Calculated properties

Q: What does DD-r2SCAN give for Nb on Ga's site in wurtzite GaN in P63mc (net spin 0 μB at charge +2 and 1 μB at charge +1) (remark: such values missed their lab check)?
A: The reorganization energy in charge state +2, from the optimized geometry of charge state +1 is 0.69 eV, the S (q = +2, from the q = +1 geometry) is 13, the ħΩ (charge +2, +2/+1 configuration coordinate) is 50 meV, the reorganization energy in charge state +1, from the optimized geometry of charge state +2 is 0.67 eV, the S (q = +1, from the q = +2 geometry) is 13 and the ħΩ (charge +1, +2/+1 configuration coordinate) is 47 meV.

Task: estimate the HISS result for a Rh substitutional on Si (Rh<sub>Si</sub>) in β-silicon nitride in P6<sub>3</sub>/m, No. 176 (N↑ − N↓ equivalent to 1 μB at q = -4 and 0 μB at q = -5) (remark: an unsure charge correction; such values missed their lab check).
Answer: reorganization energy in charge state -4, from the optimized geometry of charge state -5 0.99 eV, S (q = -4, from the q = -5 geometry) 28, ħΩ (charge -4, -4/-5 configuration coordinate) 29 meV, reorganization energy in charge state -5, from the optimized geometry of charge state -4 1.21 eV, S (q = -5, from the q = -4 geometry) 26 and ħΩ (charge -5, -4/-5 configuration coordinate) 42 meV

Q: What does DD-r2SCAN give for an Os substitutional on Hf (Os<sub>Hf</sub>) in baddeleyite-type hafnia (N↑ − N↓ equivalent to 2 μB at q = 0 and 1 μB at q = -1) (remark: such values missed their lab check)?
A: The reorganization energy in charge state 0, from the optimized geometry of charge state -1 is 0.89 eV, the S (q = 0, from the q = -1 geometry) is 17, the ħΩ (charge 0, 0/-1 configuration coordinate) is 46 meV, the reorganization energy in charge state -1, from the optimized geometry of charge state 0 is 0.90 eV, the S (q = -1, from the q = 0 geometry) is 17 and the ħΩ (charge -1, 0/-1 configuration coordinate) is 45 meV.

Task: estimate the HSE06 result for Be on C's site in 4H-SiC in P63mc (on the quasi-cubic site of C, net spin 2 μB at charge +2 and 3 μB at charge +1, in a metastable form at charge +2) (remark: it has rearranged away from the named sites; one charge is never the lowest (negative U); such values missed their lab check).
Answer: reorganization energy in charge state +2, from the optimized geometry of charge state +1 1.09 eV and reorganization energy in charge state +1, from the optimized geometry of charge state +2 1.15 eV

Task: estimate the HSE06 result for the complex formed by an interstitial H atom and an interstitial F atom (H<sub>i</sub>–F<sub>i</sub>) in IGZO in P2/m, No. 10 (cation-ordered cell, M = 2 μB at charge +2, M = 1 μB at charge +1) (remark: the same atoms are lower as another defect; from an extrapolated curve; such values missed their lab check).
Answer: reorganization energy in charge state +2, from the optimized geometry of charge state +1 1.04 eV and S (q = +2, from the q = +1 geometry) 33

Q: What does r2SCAN give for a Nb substitutional on Si (Nb<sub>Si</sub>) in zinc-blende Si<sub>0.5</sub>Ge<sub>0.5</sub> in F-43m, No. 216 (ordered compound, not a random alloy, M<sub>tot</sub>(q = 0) = 1 μB, M<sub>tot</sub>(q = -1) = 2 μB) (remark: such values missed their lab check)?
A: The reorganization energy in charge state 0, from the optimized geometry of charge state -1 is 0.03 eV, the S (q = 0, from the q = -1 geometry) is 1.5, the ħΩ (charge 0, 0/-1 configuration coordinate) is 19 meV, the reorganization energy in charge state -1, from the optimized geometry of charge state 0 is 0.03 eV, the S (q = -1, from the q = 0 geometry) is 1.5 and the ħΩ (charge -1, 0/-1 configuration coordinate) is 20 meV.

Task: estimate the r2SCAN result for the complex formed by a Sn substitutional on Si and a Mg substitutional on Si (Sn<sub>Si</sub>–Mg<sub>Si</sub>) in α-quartz silica in P3<sub>2</sub>21, No. 154 (total magnetization (μB): 2 for q = +2, 1 for q = +1, metastable minimum for q = +1) (remark: it has rearranged away from the named sites; the same atoms are lower as another defect; one charge would lose its carrier to a band; from an extrapolated curve; such values missed their lab check).
Answer: reorganization energy in charge state +2, from the optimized geometry of charge state +1 0.84 eV and S (q = +2, from the q = +1 geometry) 22

Q: What does HSE06 give for a S substitutional on O (S<sub>O</sub>) in m-zirconium dioxide (3-coordinate O site, mean O–Zr bond length 2.09 Å, spin-only moments 1 μB (charge +1) and 0 μB (charge 0)) (remark: it has rearranged away from the named sites; one charge is never the lowest (negative U); such values missed their lab check)?
A: The reorganization energy in charge state +1, from the optimized geometry of charge state 0 is 1.04 eV, the S (q = +1, from the q = 0 geometry) is 28, the ħΩ (charge +1, +1/0 configuration coordinate) is 31 meV, the reorganization energy in charge state 0, from the optimized geometry of charge state +1 is 1.44 eV, the S (q = 0, from the q = +1 geometry) is 35 and the ħΩ (charge 0, +1/0 configuration coordinate) is 36 meV.

Q: What does r2SCAN give for B on Si's site next to a vacancy of Si in diamond cubic Si in Fd-3m (net spin 1 μB at charge 0 and 2 μB at charge -1) (remark: the spin is unsure; such values missed their lab check)?
A: The reorganization energy in charge state 0, from the optimized geometry of charge state -1 is 0.13 eV, the S (q = 0, from the q = -1 geometry) is 10, the ħΩ (charge 0, 0/-1 configuration coordinate) is 13 meV, the reorganization energy in charge state -1, from the optimized geometry of charge state 0 is 0.19 eV, the S (q = -1, from the q = 0 geometry) is 13 and the ħΩ (charge -1, 0/-1 configuration coordinate) is 15 meV.

Q: What does HISS give for a Zn substitutional on Si (Zn<sub>Si</sub>) in disilicon dinitride oxide in Cmc2<sub>1</sub>, No. 36 (total magnetization (μB): 2 for q = 0, 1 for q = -1, metastable minimum for q = -1) (remark: such values missed their lab check)?
A: The reorganization energy in charge state 0, from the optimized geometry of charge state -1 is 1.02 eV, the S (q = 0, from the q = -1 geometry) is 16, the ħΩ (charge 0, 0/-1 configuration coordinate) is 55 meV, the reorganization energy in charge state -1, from the optimized geometry of charge state 0 is 1.11 eV, the S (q = -1, from the q = 0 geometry) is 16 and the ħΩ (charge -1, 0/-1 configuration coordinate) is 61 meV.

Task: estimate the DD-r2SCAN result for the complex formed by an interstitial H atom and a Ge vacancy (H<sub>i</sub>–Vac<sub>Ge</sub>) in diamond-cubic germanium in Fd-3m, No. 227 (N↑ − N↓ equivalent to 0 μB at q = -1 and 1 μB at q = -2) (remark: the spin is unsure; depends on the cell's size; such values missed their lab check).
Answer: reorganization energy in charge state -1, from the optimized geometry of charge state -2 0.03 eV, S (q = -1, from the q = -2 geometry) 2.4, ħΩ (charge -1, -1/-2 configuration coordinate) 11 meV, reorganization energy in charge state -2, from the optimized geometry of charge state -1 0.03 eV, S (q = -2, from the q = -1 geometry) 2.7 and ħΩ (charge -2, -1/-2 configuration coordinate) 12 meV

Q: What does r2SCAN give for a vacancy of Al in wurtzite AlN in P63mc (net spin 3 μB at charge 0 and 2 μB at charge -1) (remark: such values missed their lab check)?
A: The reorganization energy in charge state 0, from the optimized geometry of charge state -1 is 0.52 eV, the S (q = 0, from the q = -1 geometry) is 7.5, the ħΩ (charge 0, 0/-1 configuration coordinate) is 56 meV, the reorganization energy in charge state -1, from the optimized geometry of charge state 0 is 0.46 eV, the S (q = -1, from the q = 0 geometry) is 6.2 and the ħΩ (charge -1, 0/-1 configuration coordinate) is 60 meV.

Q: What does r2SCAN give for a S substitutional on O (S<sub>O</sub>) in α-aluminum oxide (N↑ − N↓ equivalent to 1 μB at q = +1 and 0 μB at q = 0) (remark: one charge is never the lowest (negative U); such values missed their lab check)?
A: The reorganization energy in charge state +1, from the optimized geometry of charge state 0 is 1.01 eV, the S (q = +1, from the q = 0 geometry) is 14, the ħΩ (charge +1, +1/0 configuration coordinate) is 60 meV, the reorganization energy in charge state 0, from the optimized geometry of charge state +1 is 1.16 eV, the S (q = 0, from the q = +1 geometry) is 15 and the ħΩ (charge 0, +1/0 configuration coordinate) is 67 meV.

Task: estimate the r2SCAN result for a Te substitutional on O (Te<sub>O</sub>) in β-gallium(III) oxide (3-coordinate O site, mean O–Ga bond length 1.91 Å, spin-only moments 1 μB (charge +1) and 0 μB (charge 0)) (remark: one charge is never the lowest (negative U); such values missed their lab check).
Answer: reorganization energy in charge state +1, from the optimized geometry of charge state 0 0.87 eV, S (q = +1, from the q = 0 geometry) 35, ħΩ (charge +1, +1/0 configuration coordinate) 19 meV, reorganization energy in charge state 0, from the optimized geometry of charge state +1 0.99 eV, S (q = 0, from the q = +1 geometry) 37 and ħΩ (charge 0, +1/0 configuration coordinate) 21 meV

Q: What does r2SCAN give for an O vacancy defect (Vac<sub>O</sub>) in bixbyite indium(III) oxide in Ia-3, No. 206 (N↑ − N↓ equivalent to 0 μB at q = +2 and 1 μB at q = +1) (remark: one charge would lose its carrier to a band; such values missed their lab check)?
A: The reorganization energy in charge state +2, from the optimized geometry of charge state +1 is 0.43 eV, the S (q = +2, from the q = +1 geometry) is 12, the ħΩ (charge +2, +2/+1 configuration coordinate) is 23 meV and the ħΩ (charge +1, +2/+1 configuration coordinate) is 13 meV.